DFT results

Formula & Symmetry & Case & Functional & Remark & Result \\
\hline
cubic Mo3Al & Pm-3n & Co_Al, rich limits set by the pure elements or spontaneous vacancies, ignoring other compounds & PBEsol on r²SCAN geometries & not checked against measurements & defect formation energy of dissolved Co, Mo-rich chemical potentials, bulk Co reference 0.50 eV; defect formation energy of dissolved Co, Al-rich chemical potentials, bulk Co reference 1.45 eV \\
amorphous In-Zn mixed oxide with a molar In-to-Zn ratio of 1:2 & - & In atom (bonded to 5 O; 3.39 Å from the defect) at an O vacancy (charge +2; the missing O was bonded to 1 In and 3 Zn; nearest metals Zn at 1.8 Å, In at 2.5 Å, Zn at 2.5 Å, Zn at 2.6 Å and In at 3.3 Å) & HSE06 on r²SCAN geometries & such values missed their lab check, which had only other elements; a learned potential made the glass; includes a lasting rearrangement of the glass & ¹¹⁵In quadrupolar coupling constant C_Q 259 MHz \\